MACE-MPA-0 (machine-learned potential) gives Al4 Ga1 P5 (I-4m2) a ΔHf of -0.59 eV per atom.

r²SCAN predicts that the point defect Sc_Ta in Si4 Ta1 Ti1 (F222) (16.7% Sc) has a DOS within ~0.4 eV of EF of 0.260 states/eV per atom.

Stillinger-Weber (force field) predicts that Cd4 Hg1 S1 Te4 (Imm2) has a polycrystalline shear wave velocity of 1.812 km/s and a Debye characteristic temperature from elastic data of 190.3 K.

GGA-PBEsol gives the neutral point defect V_Ga in Ga1 Mn1 Pt1 (P63/mmc) (36-atom cell) a mean radial displacement of the defect's first coordination shell (positive outward) of -0.151 Å and a maximum host-atom displacement of 0.928 Å.

GGA-PBEsol predicts that a neutral B vacancy (site 1 of 2) in MgScB4 (Pmmm) (24-atom cell) has a DOS within ~0.4 eV of EF of 0.294 states/eV per atom.

GGA-PBE predicts that the neutral point defect Cd_i in Cd3 S2 Se1 (P3m1) (24-atom cell) has a maximum host-atom displacement of 0.447 Å.

GGA-PBEsol predicts that a (110) thin film of In1 N2 Sc1 (about 9 Å thick ({100} on the underlying cubic axes)) has an electron affinity of 3.77 eV.

r²SCAN gives C1 Hf1 N4 Ti4 (R3m) a DOS within ~0.4 eV of EF of 0.368 states/eV per atom.